DFT results

Crystal & Symmetry & Theory & Result \\
\hline
rhombohedral ordered LaIn$_{0.25}$Ga$_{0.75}$ & R$\bar{3}$m, No. 166 & r2SCAN meta-GGA & interband ε$_{2}$ at 0.5 eV 11; interband ε$_{2}$ at 0.75 eV 28; interband ε$_{2}$ at 1 eV 51; interband ε$_{2}$ at 1.25 eV 48; interband ε$_{2}$ at 1.5 eV 40; interband ε$_{2}$ at 2 eV 25 \\
DyRh3C & Pm-3m & r2SCAN meta-GGA & interband ε$_{2}$ at 0.5 eV 19; interband ε$_{2}$ at 0.75 eV 22; interband ε$_{2}$ at 1 eV 24; interband ε$_{2}$ at 1.25 eV 28; interband ε$_{2}$ at 1.5 eV 24; interband ε$_{2}$ at 2 eV 21 \\
tetragonal NpPd$_{2}$Si$_{2}$ & I4/mmm, No. 139 & r2SCAN meta-GGA & interband ε$_{2}$ at 3 eV 8.3; interband ε$_{2}$ at 5 eV 8.7 \\
hexagonal ZrCoIn & P$\bar{6}$2m, No. 189 & r2SCAN meta-GGA & interband ε$_{2}$ at 3 eV 19; interband ε$_{2}$ at 5 eV 9.2 \\
ZrNb2 & I4/mmm & r2SCAN meta-GGA & interband ε$_{2}$ at 3 eV 16; interband ε$_{2}$ at 5 eV 14 \\
orthorhombic La$_{3}$Ni$_{2}$Ag$_{2}$Si$_{4}$ & Immm, No. 71 & r2SCAN meta-GGA & interband ε$_{2}$ at 0.5 eV 53; interband ε$_{2}$ at 0.75 eV 36; interband ε$_{2}$ at 1 eV 23; interband ε$_{2}$ at 1.25 eV 19; interband ε$_{2}$ at 1.5 eV 13; interband ε$_{2}$ at 2 eV 12 \\
orthorhombic Au$_{8}$In$_{2}$Al & Immm, No. 71 & r2SCAN meta-GGA & interband ε$_{2}$ at 3 eV 8.2; interband ε$_{2}$ at 5 eV 4.0 \\
orthorhombic La$_{3}$Ag$_{2}$Al$_{9}$ & Immm, No. 71 & r2SCAN meta-GGA & interband ε$_{2}$ at 3 eV 15; interband ε$_{2}$ at 5 eV 7.6 \\
hexagonal MnPtGa & P$\bar{6}$m2, No. 187 & r2SCAN meta-GGA & interband ε$_{2}$ at 0.5 eV 11; interband ε$_{2}$ at 0.75 eV 36; interband ε$_{2}$ at 1 eV 24; interband ε$_{2}$ at 1.25 eV 12; interband ε$_{2}$ at 1.5 eV 11; interband ε$_{2}$ at 2 eV 15 \\
ZrTiAg4 & P4/mmm & r2SCAN meta-GGA & interband ε$_{2}$ at 0.5 eV 29; interband ε$_{2}$ at 0.75 eV 27; interband ε$_{2}$ at 1 eV 36; interband ε$_{2}$ at 1.25 eV 35; interband ε$_{2}$ at 1.5 eV 29; interband ε$_{2}$ at 2 eV 19 \\
Pd7GaTe2 & I4/mmm & r2SCAN meta-GGA & interband ε$_{2}$ at 0.5 eV 30; interband ε$_{2}$ at 0.75 eV 59; interband ε$_{2}$ at 1 eV 55; interband ε$_{2}$ at 1.25 eV 35; interband ε$_{2}$ at 1.5 eV 35; interband ε$_{2}$ at 2 eV 20 \\
monoclinic ScNbS$_{4}$ & C2/m, No. 12 & r2SCAN+rVV10 & interband ε$_{2}$ at 0.5 eV 4.5; interband ε$_{2}$ at 0.75 eV 3.2; interband ε$_{2}$ at 1 eV 3.4; interband ε$_{2}$ at 1.25 eV 5.6; interband ε$_{2}$ at 1.5 eV 10; interband ε$_{2}$ at 2 eV 16 \\